Computed values

anatase TiO2 (space group #141), rhenium substitutional on titanium (ReTi) | DD-RSH-CAM | shortest Re–O bond length, q = +3 1.82 Å | Re dopant offset from the lattice site at q = +3 0.00 Å | shortest Re–O bond length, q = +2 1.81 Å | Re dopant offset from the lattice site at q = +2 0.08 Å | shortest Re–O bond length, q = +1 1.84 Å | Re dopant offset from the lattice site at q = +1 0.09 Å
sinoite (Si2ON2), rhenium substitutional on silicon (ReSi) | DD-RSH-CAM | shortest Re–O bond length, q = +3 1.75 Å | Re dopant offset from the lattice site at q = +3 0.04 Å | shortest Re–O bond length, q = +2 1.77 Å | Re dopant offset from the lattice site at q = +2 0.08 Å | shortest Re–O bond length, q = +1 1.79 Å | Re dopant offset from the lattice site at q = +1 0.17 Å
ferroelectric orthorhombic ZrO2, rhenium substitutional on zirconium (ReZr) | DD-RSH-CAM | shortest Re–O bond length, q = +3 1.72 Å | Re dopant offset from the lattice site at q = +3 0.27 Å | shortest Re–O bond length, q = +1 1.93 Å | Re dopant offset from the lattice site at q = +1 0.06 Å | shortest Re–O bond length, q = 0 1.98 Å | Re dopant offset from the lattice site at q = 0 0.29 Å
ZnInGaO4 (space group #160), rhenium substitutional on indium (ReIn) | DD-RSH-CAM | shortest Re–O bond length, q = +4 1.81 Å | Re dopant offset from the lattice site at q = +4 0.14 Å | shortest Re–O bond length, q = +3 1.81 Å | Re dopant offset from the lattice site at q = +3 0.08 Å | shortest Re–O bond length, q = +2 1.94 Å | Re dopant offset from the lattice site at q = +2 0.01 Å